Simulation summary

bare W(100) surface, one impact of a neutral 15 eV He atom, θ = 0° from the surface normal, impact parameters b_1 = 1.45 Å and b_2 = 1.70 Å (both top-layer W), T_slab = 0 K, depth = 0 at the topmost host atom, negative above
functional: r2SCAN molecular dynamics
remark: one trajectory, not a mean
E_kin of the slab at 17 fs: 0.36 eV
E_kin of the slab at 18.9 fs: 0.81 eV
E_kin of the slab at 27.5 fs: 2.38 eV
E_kin of the slab at 33.5 fs: 2.33 eV
E_kin of the slab at 41.7 fs: 1.93 eV
E_kin of the slab at 47 fs: 1.65 eV